Calculated properties

Formula  Case  Method  Remark  E − E(AbA BaB) [meV per unit cell]  van der Waals gap (distance between facing atomic planes) [Å]
bilayer of H-WSeTe (Te-W-Se from the bottom) on H-WSeTe (Se-W-Te from the bottom) midway between AbA BaB and AbA CbC stacking  site letters run upward through the stack, cations lowercase and anions uppercase  r²SCAN+rVV10  not checked against measurements  35.47  3.819